Calculated properties

HSE06 gives As(In) in indium antimonide-I (chemical potentials referenced to the elemental phases) (remark: an unsure finite-size correction; not checked against measurements) a formation energy at the VBM for charge state 0 of 1.76 eV.
HSE06 + transition-state theory with r²SCAN prefactors gives oxygen vacancy in amorphous indium–gallium–zinc oxide (In:Ga:Zn atomic ratio 2:1:3) (162-atom model no. 6) (remark: a learned potential made the glass; not checked against measurements) an activation energy for defect diffusion (charge +2, 100–400 °C) of 1.28 eV and a base-10 logarithm of the diffusivity prefactor D_0 in cm²/s in the +2 charge state, 100–400 °C of -1.5.